Calculated properties

Formula, Case, Method, Remark, "log10 of net reaction events per site per second at 150 °C, disregarding competing reactions", "log10 of net reaction events per site per second at 250 °C, disregarding competing reactions", "log10 of net reaction events per site per second at 350 °C, disregarding competing reactions", "log10 of net reaction events per site per second at 450 °C, disregarding competing reactions"
amorphous Al2O3 with 7.2×10¹⁴ OH/cm², "reaction O-H* + Si2H6 → O-SiH3* + SiH4, 1.11 nm² cell, gas at 10 Pa", transition-state theory on r²SCAN+rVV10, this method missed its lab check on sticking probabilities; includes a surface proton's move; one patch of a glass that a learned potential made; other bonds change too; the slab has a lower form, -4.4, -3.6, -3.0, -2.6